Simulation summary

LiMn2OF3 [I4mm]; r2SCAN+U; net magnetic moment μ 0.0 μ_B/atom
scandium chromite (ScCrO3) [C2]; r²SCAN; net magnetic moment μ 0.0 μ_B/atom